DFT results

Compound; Case; Functional; Remark; Formation energy (charge -1) [eV]
a-In-Ga-Zn-O (In:Ga:Zn = 1:2:1) containing an O_i defect; at a site where it rests at charge 0 as a peroxide ion, with O bonded to Zn at 2.08 Å, Ga at 2.17 Å, In at 2.22 Å, and O bonded to Ga at 2.12 Å, In at 2.18 Å, Fermi level at the conduction band minimum, against ½O2; DFT-r2SCAN; "a learned potential made the glass; not checked against measurements, and a related check on crystals missed; a single hole may be bound too weakly; one site in one model; a lower form of another sort isn't counted; the holes would rather be in the valence band"; 0.26